Computed values

We ran DFT-HSE06 on TaTi7C4 in R3m and found that its near-Fermi-level density of states (DOS, window half-width ≈ 0.4 eV) is 0.357 states/eV per atom. When GaZnAu6 in C2/m is calculated with DFT-r2SCAN (remark: doubtful), the near-Fermi-level density of states (DOS, window half-width ≈ 0.4 eV) is 0.250 states/eV per atom. We ran r²SCAN+SOC on the point defect Bi_Sn in SnNi3 in I4/mmm (1 in every 8 substituted) and found that its near-Fermi-level density of states (DOS, window half-width ≈ 0.4 eV) is 0.895 states/eV per atom. When BiScCd in P4/nmm is calculated with SCAN, the near-Fermi-level density of states (DOS, window half-width ≈ 0.4 eV) is 0.463 states/eV per atom. When the point defect V_N^{×} (next to 4 Sc and 2 Ti) in Ti3Sc5N8 in R-3m (periodic cell with 32 atoms) is calculated with r²SCAN+D3(BJ), the near-Fermi-level density of states (DOS, window half-width ≈ 0.4 eV) is 0.282 states/eV per atom. We ran DFT-PBEsol on Ir3MoTi2Si3 in Amm2 and found that its near-Fermi-level density of states (DOS, window half-width ≈ 0.4 eV) is 0.732 states/eV per atom. When the point defect Zn_Mg^{×} (next to 8 Mg and 2 Zn) in ZnMg11Ba in P-1 (periodic cell with 26 atoms) is calculated with DFT-r2SCAN, the near-Fermi-level density of states (DOS, window half-width ≈ 0.4 eV) is 0.423 states/eV per atom. When Ti3VMn4 in P4/mmm is calculated with DFT-HSE06 (remark: doubtful: the average over energy may be far from the value at the Fermi level itself, and can even change the other way), the near-Fermi-level density of states (DOS, window half-width ≈ 0.4 eV) is 0.773 states/eV per atom.